Computed values

formula; space group; system; theory; remark; defect formation enthalpy ΔHf [eV]
SnGe3O8; P2/m; neutral Ge vacancy (site 1 of 2), 48-atom cell, from the pure elements; hybrid DFT (HSE06); doubtful: it includes the strain energy of another functional's geometry; 13.1
Cu3 Mg2 Ni1; R-3m; neutral vacancy on the Cu sublattice (V_Cu), 24-atom supercell, elemental reference states; rMS-RPBEl; doubtful: it includes the strain energy of another functional's geometry; 1.3